formula, space group, theory, result
Eu3(BO3)2, C2/c, r2SCAN meta-GGA, distance to the next valence band of its spin 0.00 eV
MgV2Pd9, P4/mmm, r2SCAN meta-GGA, plasma frequency 3.27 eV; rms Fermi velocity 2.65 ×10⁵ m/s; resistivity times mean free path 13.7 ×10⁻¹⁶ Ω m²; lowest plasma frequency 1.92 eV; highest plasma frequency 3.76 eV; resistivity times mean free path along best axis 10.8 ×10⁻¹⁶ Ω m²
HfNbBi, C2/m, r2SCAN meta-GGA, interband ε2 (3 eV) 17; interband ε2 (5 eV) 12
AlTi2O4, I-4, r²SCAN+U, gap slope with pressure -5.3 meV/GPa; theoretical gap slope with log volume 1.05 eV; theoretical least direct gap slope with log volume 0.88 eV; log moment slope with log volume 0.51; hydrostatic bulk modulus 200 GPa